Formula & Symmetry & System & Theory & Remark & Result \\
\hline
orthorhombic Cu3PS4 & #31 & species: O2, start: crystal & DFT-PBE & - & energy liberated on incorporation of O2 4.58 eV per molecule; first-step gravimetric O2 capacity 11.4 % \\
monoclinic ZnS2O7 & #15 & - & DFT-r2SCAN & - & mean atomic volume 12.7 A^3/atom \\
rhombohedral TlY2Cl7 & #148 & - & DFT-HSE06 & - & formation enthalpy -2.16 eV/atom \\
rhombohedral MgHfO3 & #148 & - & DFT-HSE06 & - & total magnetic moment per atom 0.00 μB/atom \\
orthorhombic Na2RhH7 & #63 & - & DFT-r2SCAN & - & calculated smallest direct gap 3.61 eV \\
trigonal NiTi2N3 & #164 & - & the learned potential PET-OMATPES, at its own relaxed structure and not DFT's & - & equilibrium volume predicted by a machine-learned interatomic potential 9.37 A^3/atom; MLIP formation energy (MLIP-relaxed structures) -1.191 eV/atom; ML-potential decomposition energy (negative if stable, all structures relaxed with the same potential) 94 meV per atom \\
orthorhombic CsBiHf2O6 & #31 & - & DFT-r2SCAN & - & density ρ 8.69 g/cm3; energy of cohesion 6.05 eV/atom \\
orthorhombic BaNiO2 & #63 & - & r2SCAN+rVV10 & - & calculated electronic band gap 0.78 eV \\
A15 Ti3Ir & Pm-3n & - & DFT-r2SCAN & - & density ρ 8.90 g/cm3; ΔE vs. competing phases -27 meV per atom; energy of cohesion 5.91 eV/atom; N(EF) 0.94 per eV per atom \\
cubic MnAs3 & #204 & - & DFT-r2SCAN & - & formation enthalpy -0.16 eV/atom \\
orthorhombic CuAlPN3 & #20 & - & PBEsol, quasi-harmonic to first order & - & αL (directional mean, 300 K, PBEsol) 5.1 ×10⁻⁶ K⁻¹; average αL (PBEsol, 300–1000 K) 6.8 ×10⁻⁶ K⁻¹; average Grüneisen parameter at 300 K (PBEsol) 1.22; αV BT (300 K, PBEsol) 3.26 MPa/K \\
monoclinic EuAlSiN3 & #9 & - & DFT-r2SCAN & - & formation enthalpy -1.46 eV/atom \\
rhombohedral Ca2EuWO6 & #146 & - & DFT-r2SCAN & - & density ρ 6.32 g/cm3; ΔE vs. competing phases 28 meV per atom; energy of cohesion 6.16 eV/atom \\
monoclinic TlTi5Te3 & #8 & - & DFT-PBEsol & - & total magnetic moment per atom 0.00 μB/atom \\
RhTe & R-3m & - & r2SCAN+rVV10 & - & formation enthalpy -0.16 eV/atom \\
BeMnF4 & I-42m & - & r2SCAN+U & - & formation enthalpy -3.18 eV/atom \\
orthorhombic SrCo2H7 & #65 & - & DFT-r2SCAN & - & density ρ 4.34 g/cm3; ΔE vs. competing phases 174 meV per atom; energy of cohesion 2.84 eV/atom; N(EF) 0.12 per eV per atom \\
triclinic BiXeF9 & #2 & - & r2SCAN+D4 & - & density ρ 4.94 g/cm3 \\
BaHgO2 & P-31m & - & DFT-r2SCAN & - & density ρ 7.16 g/cm3; ΔE vs. competing phases 61 meV per atom; energy of cohesion 3.76 eV/atom \\
monoclinic Li7CuO5(O2)3 & #8 & - & DFT-PBE & - & formation enthalpy -1.07 eV/atom \\
anti-Ruddlesden–Popper Ca4As2O & - & - & DFT-r2SCAN & - & formation enthalpy -1.95 eV/atom \\
CNSeI & Pnma & - & r2SCAN+D4 & - & total magnetic moment per atom 0.00 μB/atom \\
tetragonal IrPb2 & #140 & - & DFT-r2SCAN & - & total magnetic moment per atom 0.00 μB/atom \\
orthorhombic Ni2FeOF5 & #31 & - & r2SCAN+U & - & density ρ 4.73 g/cm3; ΔE vs. competing phases 1 meV per atom \\
orthorhombic Sc2InGa & #63 & - & DFT-r2SCAN & - & calculated electronic band gap 0.00 eV \\
rhombohedral B3PS6 & #146 & - & r2SCAN+rVV10 & - & total magnetic moment per atom 0.00 μB/atom \\
cubic LaB6 & #221 & - & DFT-r2SCAN & - & total magnetic moment per atom 0.00 μB/atom \\
monoclinic La2NiVO6 & #14 & - & r2SCAN+U & - & site magnetic moment (max.) 1.68 Bohr magnetons; μ_0M_s 0.29 T; energy by which FM order is favored over the best competing order 1 meV per magnetic atom \\
cubic NaScO2 & #227 & - & DFT-HSE06 & - & total magnetic moment per atom 0.00 μB/atom \\
monoclinic Y2Cu2O5 & #15 & - & DFT-r2SCAN & the magnetic order is undecided & site magnetic moment (max.) 0.64 Bohr magnetons; μ_0M_s 0.19 T; energy by which FM order is favored over the best competing order 0.0 meV per magnetic atom \\
orthorhombic Cs3CoO3(O2) & #71 & - & r2SCAN+U & - & mean atomic volume 23.7 A^3/atom \\
hexagonal CsMnF3 & #194 & - & r2SCAN+rVV10 & - & density ρ 4.92 g/cm3; ΔE vs. competing phases -18 meV per atom; energy of cohesion 4.41 eV/atom \\